First-principles data

Hf2Zr2C2SeS in P3m1, 2 + 2 superlattice; DFT (r2SCAN); formation energy per atom: -1.47 eV atom⁻¹